Computed values

According to DFT-LDA, TlGeI<sub>3</sub> in R3m has a heat of formation of -0.67 eV per atom.
According to DFT-LDA, RhCo<sub>3</sub>Pt in R3m (remark: doubtful: it includes the strain energy of another functional's geometry) has a heat of formation of 0.10 eV per atom.
At the SevenNet-l3i5 (machine-learned potential) level, PbCdSnTe<sub>4</sub> in R3m shows a heat of formation of -0.25 eV per atom.
At the r2SCAN meta-GGA level, NaSrIn<sub>3</sub>P<sub>4</sub> in P-43m shows a heat of formation of -0.43 eV per atom.